{"formula": "orthorhombic O3RhSr2", "sg": "Immm", "case": "silicon interstitial defect", "xc": "r2SCAN meta-GGA", "remark": "sensitive to the k-mesh, may include the filling of a band", "binding energy Eb of one inserted Si atom [eV]": -0.11}
{"formula": "ScSi3", "sg": "Cmcm", "case": "interstitial Si", "xc": "r2SCAN meta-GGA", "binding energy Eb of one inserted Si atom [eV]": 0.12, "effective volume of one added silicon atom [Å³]": 13.5, "M_tot(host cell + one Si atom) − M_tot(host cell) [Bohr magnetons]": 0.00}
{"formula": "Cd3BeSe4", "sg": "P-43m", "case": "interstitial Si", "xc": "r2SCAN+rVV10", "binding energy Eb of one inserted Si atom [eV]": -3.41, "effective volume of one added silicon atom [Å³]": 30.7, "M_tot(host cell + one Si atom) − M_tot(host cell) [Bohr magnetons]": 0.00}
{"formula": "hexagonal Mg5Pr", "sg": "P6/mmm", "case": "silicon interstitial defect", "xc": "r2SCAN meta-GGA", "remark": "with the framework broken", "binding energy Eb of one inserted Si atom [eV]": 0.41}